ordered Zr$_{0.5}$Ti$_{0.5}$O$_2$ [P2/c], under biaxial strain of +2% in the (010) plane / HSE (remark: doubtful: it includes the strain energy of another functional's geometry) / energy relative to the unstrained cell: 6.851 meV/atom
zinc-blende InAs [F-43m], -1% uniaxial strain along [111] / r²SCAN / energy relative to the unstrained cell: 0.826 meV/atom / uniaxial stress, positive in tension: -0.925 GPa
Cs2PtC2 [P-3m1], -2.25% biaxial strain in the (10-10) plane / r²SCAN / energy relative to the unstrained cell: 14.46 meV/atom / mean in-plane stress, positive in tension: -3.382 GPa
hexagonal lutetia, ε$_{biax}$ = +1.5% in the (0001) plane, all other strains zero / LAK / energy relative to the unstrained cell: 6.453 meV/atom / mean in-plane stress, positive in tension: 6.089 GPa
Al$_3$In$_3$N$_5$P [P3m1], under biaxial strain of +1.5% in the (0001) plane / GGA-PBEsol / energy relative to the unstrained cell: 4.808 meV/atom / mean in-plane stress, positive in tension: 3.592 GPa
K$_2$PtH$_4$ (potassium platinum hydride) [I4/mmm], -2.4% strain along the [100] axis, no transverse cell relaxation / GGA-PBEsol / energy relative to the unstrained cell: 1.105 meV/atom / uniaxial stress, positive in tension: -0.657 GPa
ordered Mg$_{0.25}$Zn$_{0.75}$O [P3m1], under biaxial strain of +2% in the (0001) plane / rigid-ion Morse (force field) / energy relative to the unstrained cell: 4.270 meV/atom / mean in-plane stress, positive in tension: 2.647 GPa
InSbSeTe$_2$, two-dimensional crystal, strained +1.5% along both in-plane axes / PET-MAD-S 1.6+D3(BJ) (machine-learned potential) / energy relative to the unstrained cell: 3.798 meV/atom / mean in-plane stress, positive in tension: 1.298 N/m